First-principles data

the reaction hfac* + CH3OH* → Hhfac* + CH3O* on Rh(100) (Hhfac: hexafluoroacetylacetone (enol), hfac: hexafluoroacetylacetonate) was studied in RPBE//rev-vdW-DF2 (remark: not checked against measurements), where its reaction energy (each species adsorbed separately) equals -0.11 eV.